Relaxed structures from a DFT study of these cases:
- bulk polar (Pca21) ZrO2; stress-free
- bulk rutile IrO2; stress-free
- a shorted capacitor of polar (Pca21) ZrO2 (001) between O-ended IrO2(100) electrodes; 8 cation planes thick, rutile IrO2 strained to fit the film, single domain

They can include metastable forms, forms that only their symmetry keeps from distorting, and reference structures, such as a clean host or a free molecule. Many lattices were held, and may come from another functional. Learned potentials proposed many of the starting structures, and made any amorphous part.

A periodic stack of film and electrode (30 Ir, 156 O and 48 Zr atoms), relaxed in r2SCAN+rVV10 with its third lattice vector free:
234
Lattice="5.2694 0 0 0 15.1772 0 2.4277 -0.7083 32.4232" pbc="T T T"
O 3.626 1.311 0.812
O 3.919 3.895 0.926
O 1.391 6.529 0.887
O 1.326 4.003 0.975
O 4.569 8.912 1.008
O 1.54 11.484 1.042
O 1.76 13.988 0.994
O 0.951 1.408 1.103
O 4.422 13.979 1.115
O 4.079 6.461 1.322
O 1.937 8.982 1.301
O 4.171 11.434 1.303
Zr 5.181 2.81 2.212
Zr 2.64 5.13 2.156
Zr 2.7 0.118 2.281
Zr 0.349 12.743 2.286
Zr 0.374 7.701 2.413
Zr 2.95 10.305 2.501
O 4.329 1.496 3.522
O 1.121 3.977 3.486
O 3.766 4.044 3.546
O 1.944 6.534 3.504
O 1.729 1.406 3.601
O 4.039 9.061 3.643
O 1.873 11.596 3.63
O 1.195 14.105 3.562
O 3.808 14.182 3.641
O 1.38 9.029 3.744
O 4.628 6.66 3.841
O 4.54 11.648 3.774
Zr 5.419 0.22 4.779
Zr 2.787 2.661 4.814
Zr 5.483 5.193 4.913
Zr 2.954 7.739 4.889
Zr 5.555 10.284 4.943
Zr 2.939 12.85 4.93
O 1.202 1.428 6.125
O 3.836 1.42 6.096
O 4.408 3.929 6.107
O 1.779 3.963 6.074
O 1.31 6.478 6.121
O 1.823 14.075 6.141
O 4.472 14.088 6.137
O 3.929 6.487 6.236
O 1.899 8.975 6.244
O 4.514 9.022 6.186
O 1.327 11.529 6.211
O 3.939 11.576 6.247
Zr 2.837 0.156 7.409
Zr 5.457 2.68 7.404
Zr 2.839 5.19 7.382
Zr 5.556 7.731 7.432
Zr 5.507 12.823 7.397
Zr 2.904 10.273 7.461
O 3.881 3.934 8.636
O 1.251 3.957 8.633
O 1.808 1.421 8.684
O 4.45 1.416 8.685
O 1.862 6.475 8.681
O 4.493 6.508 8.729
O 3.954 9.036 8.725
O 1.271 14.075 8.66
O 3.908 14.085 8.694
O 1.312 8.98 8.762
O 1.873 11.506 8.772
O 4.526 11.582 8.763
Zr 2.876 2.673 9.934
Zr 5.525 5.229 9.934
Zr 5.499 0.121 9.959
Zr 2.897 7.76 9.961
Zr 5.557 10.282 9.982
Zr 2.919 12.8 9.968
O 4.462 3.928 11.133
O 1.837 14.07 11.141
O 3.87 1.421 11.249
O 1.811 3.931 11.196
O 1.276 6.469 11.222
O 4.514 9.033 11.231
O 1.246 1.383 11.256
O 3.933 6.499 11.251
O 1.874 8.97 11.314
O 3.933 11.557 11.297
O 4.448 14.066 11.276
O 1.317 11.486 11.354
Zr 5.44 2.669 12.443
Zr 2.839 5.249 12.41
Zr 2.81 0.099 12.508
Zr 5.534 7.8 12.542
Zr 5.466 12.731 12.513
Zr 2.928 10.255 12.561
O 1.151 14.186 13.543
O 3.886 3.903 13.594
O 3.876 8.844 13.646
O 1.849 6.483 13.72
O 1.805 1.376 13.841
O 4.428 1.431 13.792
O 1.277 3.906 13.761
O 4.464 6.455 13.815
O 1.312 9.006 13.881
O 4.567 11.433 13.851
O 3.856 14.052 13.888
O 1.952 11.554 13.977
Zr 2.882 2.738 14.922
Zr 5.553 5.236 14.948
Zr 5.499 0.092 14.972
Zr 2.961 7.717 15.068
Zr 3.219 12.624 15.24
Zr 5.991 10.353 15.324
O 4.273 4.076 16.08
O 1.68 13.955 16.067
O 1.414 6.406 16.181
O 4.557 9.006 16.205
O 1.67 3.851 16.346
O 4.674 11.602 16.334
O 1.247 1.302 16.413
O 3.938 1.584 16.359
O 4.053 6.556 16.509
O 1.967 8.933 16.479
O 4.351 14.149 16.487
O 1.999 11.466 16.644
Zr 2.745 0.134 17.272
Zr 5.37 2.829 17.368
Zr 2.793 5.188 17.526
Zr 5.64 7.618 17.586
Zr 3.474 10.172 17.633
Zr 5.703 12.91 17.788
O 3.906 3.952 18.596
O 2.001 6.708 18.62
O 5.353 9.355 18.595
O 3.949 11.876 18.618
O 1.942 14.054 18.642
O 6.343 3.936 18.947
O 2.677 1.331 19.004
O 4.658 6.627 19.181
O 2.806 9.216 19.283
O 4.647 14.177 19.334
O 6.379 11.725 19.402
Ir 6.234 2.03 19.764
Ir 4.869 4.818 20.127
Ir 2.947 -0.308 20.176
Ir 3.061 7.422 20.175
Ir 6.45 9.916 20.208
Ir 4.75 12.437 20.329
O 6.501 0.355 20.849
O 4.888 2.956 20.857
O 3.326 5.685 21.047
O 6.705 8.148 21.048
O 4.879 10.644 21.126
O 3.13 13.16 21.152
O 1.891 3.578 21.423
O 5.908 5.679 21.638
O 4.051 0.469 21.694
O 2.393 2.34 21.687
O 4.086 8.146 21.695
O 2.25 10.623 21.751
O 5.754 13.126 21.854
Ir 5.714 -0.218 22.549
Ir 4.063 2.283 22.516
Ir 2.286 5.002 22.524
Ir 5.719 7.428 22.557
Ir 3.897 9.9 22.605
Ir 2.149 12.418 22.631
O 3.913 4.145 23.333
O 5.724 1.62 23.37
O 2.112 6.748 23.445
O 2.073 14.237 23.441
O 5.534 9.181 23.472
O 3.771 11.676 23.479
O 6.553 4.202 24.032
O 3.113 1.619 24.108
O 4.713 6.69 24.069
O 2.914 9.193 24.134
O 6.423 11.676 24.132
O 4.745 14.232 24.108
Ir 3.118 -0.188 24.92
Ir 6.71 2.386 24.878
Ir 4.894 4.889 24.883
Ir 3.093 7.417 24.977
Ir 6.553 9.904 24.992
Ir 4.809 12.43 24.963
O 6.792 0.604 25.746
O 5.075 3.114 25.722
O 3.265 5.614 25.774
O 3.195 13.19 25.8
O 6.727 8.128 25.852
O 4.931 10.648 25.866
O 4.165 0.595 26.38
O 2.443 3.132 26.388
O 5.896 5.62 26.427
O 5.863 13.207 26.406
O 4.088 8.128 26.504
O 2.309 10.636 26.494
Ir 5.772 -0.159 27.224
Ir 4.07 2.386 27.231
Ir 2.262 4.884 27.289
Ir 5.704 7.378 27.346
Ir 2.182 12.435 27.304
Ir 3.915 9.897 27.385
O 2.1 14.252 28.047
O 5.684 1.633 28.105
O 3.903 4.144 28.134
O 7.317 6.636 28.189
O 5.522 9.137 28.249
O 3.777 11.697 28.216
O 3.06 1.616 28.678
O 4.759 14.25 28.67
O 6.555 4.136 28.793
O 4.681 6.622 28.823
O 6.411 11.702 28.793
O 2.872 9.17 28.88
Ir 3.156 -0.18 29.488
Ir 6.787 2.359 29.621
Ir 4.862 12.535 29.649
Ir 4.928 4.843 29.663
Ir 3.059 7.369 29.691
Ir 6.52 9.964 29.729
O 6.836 0.56 30.475
O 3.275 5.558 30.547
O 3.229 13.281 30.498
O 5.176 3.047 30.561
O 4.877 10.768 30.702
O 6.771 8.21 30.814
O 4.053 0.372 31.144
O 2.645 2.915 31.146
O 5.956 13.384 31.129
O 4.08 8.092 31.23
O 5.971 5.477 31.262
O 7.31 10.877 31.316
Zr 7.619 -0.599 32.085
Zr 4.731 1.881 32.199
Zr 7.663 4.603 32.196
Zr 2.936 9.403 32.29
Zr 5.51 7.137 32.362
Zr 5.532 11.921 32.405
